DFT results

An ordered monolayer of the phosphonic acid C12H27O3P (R-PO(OH)2 → RPO3* + H2, R = dodecyl) on bare Co(0001) (4.76 molecules per nm², 1 per cell) was studied in rev-vdW-DF2 (remark: this kind of calculation missed its lab check; such changes were mostly too negative), where its change in work function on coating equals -1.86 eV.

An ordered monolayer of the thiol C4H10S (R-SH → RS* + ½ H2, R = butyl) on bare Au(111) (4.58 molecules per nm², 1 per cell) was studied in r²SCAN+rVV10 on rev-vdW-DF2 geometries (remark: this kind of calculation missed its lab check; without the metal adatoms that real thiolates bind; such changes were mostly too negative; without the herringbone reconstruction), where its change in work function on coating equals -1.40 eV.

Within BEEF-vdW on rev-vdW-DF2 geometries, an ordered monolayer of the thiol C18H38S (R-SH → RS* + H*, R = octadecyl, H* on a surface anion) on bare rutile SnO2(110) (areal density 2.33 nm⁻², 1-molecule supercell) (remark: this kind of calculation missed its lab check; sensitive to the slab's thickness; such changes were mostly too negative) is found to have a change in work function on coating (the step in the vacuum level, with no band bending) of -1.03 eV.

Within rev-vdW-DF2, an ordered monolayer of the thiol C6H6S (R-SH → RS* + H*, R = phenyl, H* on a surface anion) on clean monoclinic ZrO2(-111) (areal density 4.51 nm⁻², 2-molecule supercell) (remark: this kind of calculation missed its lab check; such changes were mostly too negative; protons moved, so the layer isn't quite the equation's product) is found to have a change in work function on coating (the step in the vacuum level, with no band bending) of -1.02 eV.

An ordered monolayer of the thiol C6H6S (R-SH → RS* + ½ H2, R = phenyl) on bare (100)-oriented TiN surface (areal density 4.48 nm⁻², 2-molecule supercell) was studied in optB88-vdW on rev-vdW-DF2 geometries (remark: this kind of calculation missed its lab check; such changes were mostly too negative; noisy by about 0.05 eV), where its change in work function on coating equals 0.62 eV.

An ordered monolayer of the phosphonic acid C11H25O3P (R-PO(OH)2 → RPO3H* + ½ H2, R = undecyl) on pristine W(110) (areal density 4.04 nm⁻², 2-molecule supercell) was studied in BEEF-vdW on rev-vdW-DF2 geometries (remark: this kind of calculation missed its lab check; such changes were mostly too negative), where its change in work function on coating equals -2.68 eV.

An ordered monolayer of the phosphonic acid C6H2F5O3P (R-PO(OH)2 → RPO3H* + ½ H2, R = pentafluorophenyl) on bare Cu(111) (3.64 molecules per nm², 2 per cell) was studied in rev-vdW-DF2 (remark: this kind of calculation missed its lab check; such changes were mostly too negative), where its change in work function on coating equals 0.09 eV.

An ordered monolayer of the phosphonic acid C10H6F17O3P (R-PO(OH)2 → RPO3H* + H*, R = 1H,1H,2H,2H-perfluorodecyl, H* on a surface anion) on bare (111)-oriented Cu2O surface (areal density 2.15 nm⁻², 2-molecule supercell) was studied in rev-vdW-DF2 (remark: this kind of calculation missed its lab check; such changes were mostly too negative; a non-stoichiometric surface may be more stable; a proton has passed between the heads, so the equation gives their average form; includes a rearrangement of the surface), where its change in work function on coating (the step in the vacuum level, with no band bending) equals 0.20 eV.

Within r²SCAN+rVV10 on rev-vdW-DF2 geometries, an ordered monolayer of the thiol C4H10S (R-SH → RS* + ½ H2, R = butyl) on bare Ru(0001) (5.29 molecules per nm², 1 per cell) (remark: this kind of calculation missed its lab check; such changes were mostly too negative) is found to have a change in work function on coating of -2.47 eV.

An ordered monolayer of the alkyne C12H5F17 (Si-H* + R-C≡CH → Si-CH=CHR*, R = 1H,1H,2H,2H-perfluorodecyl) on Si(100)-(2×1), with one H on each dimer atom (3.38 molecules per nm², 2 per cell) was studied in r²SCAN+rVV10 on rev-vdW-DF2 geometries (remark: this kind of calculation missed its lab check; such changes were mostly too negative), where its change in work function on coating (the step in the vacuum level, with no band bending) equals 0.80 eV.

An ordered monolayer of the carboxylic acid C7H6O2 (R-COOH → RCOO* + H*, R = phenyl, H* on a surface anion) on clean monoclinic HfO2(001) (areal density 3.79 nm⁻², 2-molecule supercell) was studied in rev-vdW-DF2 (remark: this kind of calculation missed its lab check; such changes were mostly too negative; includes a rearrangement of the surface), where its change in work function on coating (the step in the vacuum level, with no band bending) equals -2.29 eV.

An ordered monolayer of the thiol C11H25NS (R-SH → RS* + H*, R = 11-aminoundecyl, H* on a surface anion) on bare (0001)-oriented α-Al2O3 substrate (areal density 5.11 nm⁻², 1-molecule supercell) was studied in BEEF-vdW on rev-vdW-DF2 geometries (remark: this kind of calculation missed its lab check; such changes were mostly too negative), where its change in work function on coating (the step in the vacuum level, with no band bending) equals 0.29 eV.

Within r²SCAN+rVV10 on rev-vdW-DF2 geometries, an ordered monolayer of the phosphonic acid C12H27O3P (R-PO(OH)2 → RPO3H* + H*, R = dodecyl, H* on a surface anion) on anatase-type TiO2 with a clean exposed (101) plane (areal density 2.58 nm⁻², 1-molecule supercell) (remark: this kind of calculation missed its lab check; such changes were mostly too negative) is found to have a change in work function on coating (the step in the vacuum level, with no band bending) of -1.34 eV.

An ordered monolayer of the carboxylic acid C9H18O2 (R-COOH → RCOO* + ½ H2, R = octyl) on pristine Ta(110) (areal density 4.35 nm⁻², 1-molecule supercell) was studied in r²SCAN+rVV10 on rev-vdW-DF2 geometries (remark: this kind of calculation missed its lab check; such changes were mostly too negative; a carboxylate has bent over, and binds through its carbon too), where its change in work function on coating equals -1.78 eV.

An ordered monolayer of the alcohol C4H10O (R-OH → RO* + H*, R = butyl, H* on a surface anion) on bare monoclinic WO3(001) (1.84 molecules per nm², 1 per cell) was studied in r²SCAN+rVV10 on rev-vdW-DF2 geometries (remark: this kind of calculation missed its lab check; such changes were mostly too negative; protons moved, so the layer isn't quite the equation's product), where its change in work function on coating (the step in the vacuum level, with no band bending) equals -1.28 eV.

Within rev-vdW-DF2, an ordered monolayer of the silanetriol C10H7F17O3Si (O-H* + R-Si(OH)3 → O-Si(OH)2R* + H2O, R = 1H,1H,2H,2H-perfluorodecyl) on (101) surface of α-cristobalite SiO2 with a single-silanol density of 4.9 nm⁻² (areal density 2.45 nm⁻², 1-molecule supercell) (remark: this kind of calculation missed its lab check; such changes were mostly too negative; the silanes aren't cross-linked) is found to have a change in work function on coating (the step in the vacuum level, with no band bending) of 0.88 eV.